Simulation summary

We ran r²SCAN on MoOsBe4 (F-43m) and found that its density is 9.05 g/cm³, its energy above competing phases is -10 meV/atom, its cohesive energy is 5.19 eV/atom and its states at Fermi level is 0.34 per eV per atom. When NaSbS2 (C2/m) is calculated with r²SCAN, the density is 3.68 g/cm³, the energy above competing phases is 27 meV/atom and the cohesive energy is 3.16 eV/atom. As measured, NaSbS2 (β, NaCl type, high-temperature modification, Fm-3m) has a density of 3.54 g/cm³ (directly measured, not X-ray density). We ran r²SCAN+rVV10 on beta-Mg3As2 (spin-unpolarized) and found that its density is 3.52 g/cm³ and its cohesive energy is 3.07 eV/atom. As measured, Mg3As2 (phase not stated) has a density of 3.148 g/cm³ (298 K). We ran r²SCAN on Li12Pa3IrSe16 (P1) and found that its density is 5.40 g/cm³, its energy above competing phases is 62 meV/atom and its cohesive energy is 3.99 eV/atom. We ran r²SCAN on KInO2 (R-3m) and found that its density is 5.33 g/cm³, its energy above competing phases is -118 meV/atom and its cohesive energy is 4.04 eV/atom. We ran r²SCAN on ZrSnO4 (P2/c) and found that its density is 6.21 g/cm³, its energy above competing phases is 40 meV/atom and its cohesive energy is 6.15 eV/atom. We ran r²SCAN on MnNiAl2 (P4/mmm) and found that its density is 5.48 g/cm³, its energy above competing phases is 9 meV/atom, its cohesive energy is 4.26 eV/atom and its states at Fermi level is 0.46 per eV per atom. When NbNi15Si24 (P3m1) is calculated with r²SCAN, the density is 5.17 g/cm³, the energy above competing phases is 96 meV/atom, the cohesive energy is 5.03 eV/atom and the states at Fermi level is 0.27 per eV per atom. We ran r²SCAN+rVV10 on GdCl2 (P6_3/mmc) and found that its density is 4.87 g/cm³, its energy above competing phases is -15 meV/atom and its cohesive energy is 4.73 eV/atom. We ran r²SCAN on La32N31Te (Pm-3m) and found that its density is 6.80 g/cm³, its energy above competing phases is 54 meV/atom, its cohesive energy is 5.81 eV/atom and its states at Fermi level is 0.08 per eV per atom. We ran r²SCAN on Sr3MgSn3 (C2/m) and found that its density is 4.66 g/cm³, its energy above competing phases is 26 meV/atom, its cohesive energy is 3.12 eV/atom and its states at Fermi level is 0.23 per eV per atom. When TiSiO4 (F-43m) is calculated with r²SCAN+rVV10, the density is 1.90 g/cm³, the energy above competing phases is 134 meV/atom and the cohesive energy is 6.60 eV/atom. When Ga2MoO6 (P4_2/mnm) is calculated with r²SCAN+U+rVV10, the density is 5.97 g/cm³ and the energy above competing phases is 46 meV/atom. When SrUO4 (R-3m) is calculated with r²SCAN, the density is 7.86 g/cm³, the energy above competing phases is -64 meV/atom and the cohesive energy is 6.55 eV/atom. We ran r²SCAN on Li12Pa3MoSe16 (P1) and found that its density is 5.14 g/cm³, its energy above competing phases is 43 meV/atom and its cohesive energy is 3.99 eV/atom. We ran r²SCAN+rVV10 on In2TeS2 (R3m) and found that its density is 5.14 g/cm³, its energy above competing phases is 65 meV/atom and its cohesive energy is 3.36 eV/atom. We ran r²SCAN+U on ZnNi7Al16O32 (Cm) and found that its density is 4.46 g/cm³ and its energy above competing phases is 51 meV/atom. We ran r²SCAN on Ba3SmIr2O9 (P63/mmc) and found that its density is 8.09 g/cm³, its energy above competing phases is -3 meV/atom and its states at Fermi level is 0.29 per eV per atom. When RbHfF5 (Cmce) is calculated with r²SCAN, the density is 5.73 g/cm³, the energy above competing phases is -25 meV/atom and the cohesive energy is 5.51 eV/atom. We ran r²SCAN on BiPd2O4 (P-1) and found that its density is 8.93 g/cm³, its energy above competing phases is -17 meV/atom, its cohesive energy is 3.98 eV/atom and its states at Fermi level is 0.26 per eV per atom. We ran r²SCAN on LuFe4Ge2 (Pnnm) and found that its density is 8.82 g/cm³, its energy above competing phases is 28 meV/atom, its cohesive energy is 4.67 eV/atom and its states at Fermi level is 0.45 per eV per atom. We ran r²SCAN on TaNbSe (P4/nmm) and found that its density is 10.05 g/cm³, its energy above competing phases is -4 meV/atom, its cohesive energy is 6.25 eV/atom and its states at Fermi level is 0.62 per eV per atom. When inverse spinel NiGa2O4 (Imma) is calculated with r²SCAN+U, the density is 6.16 g/cm³ and the energy above competing phases is 6 meV/atom. When YCrOSe2 (C2/m) is calculated with r²SCAN, the density is 5.94 g/cm³, the energy above competing phases is 36 meV/atom and the cohesive energy is 5.19 eV/atom. We ran r²SCAN on AgNb3O8 (Ibam) and found that its density is 6.33 g/cm³, its energy above competing phases is 9 meV/atom and its cohesive energy is 6.29 eV/atom. We ran PBEsol on VGe2 (P6222) and found that its density is 7.64 g/cm³, its energy above competing phases is 2 meV/atom and its states at Fermi level is 0.79 per eV per atom. When Ac3Rh2 (R-3) is calculated with r²SCAN, the density is 9.95 g/cm³, the energy above competing phases is 38 meV/atom, the cohesive energy is 4.91 eV/atom and the states at Fermi level is 0.60 per eV per atom. We ran PBEsol on ZrNi4Sn (F-43m) and found that its density is 9.25 g/cm³, its energy above competing phases is 24 meV/atom and its states at Fermi level is 0.98 per eV per atom. We ran r²SCAN on Li2NiSn3O8 (R-3m) and found that its density is 5.59 g/cm³, its energy above competing phases is 10 meV/atom and its cohesive energy is 4.69 eV/atom. When RuPt15Si8 (F-43m) is calculated with PBEsol, the density is 14.87 g/cm³, the energy above competing phases is -19 meV/atom and the states at Fermi level is 0.22 per eV per atom. We ran HSEsol on Pb7Ga16CrTe16Se16 (C2) and found that its density is 6.13 g/cm³ and its energy above competing phases is 40 meV/atom. We ran r²SCAN+rVV10 on In4GeTe4 (I-4) and found that its density is 5.63 g/cm³, its energy above competing phases is 20 meV/atom and its cohesive energy is 3.11 eV/atom.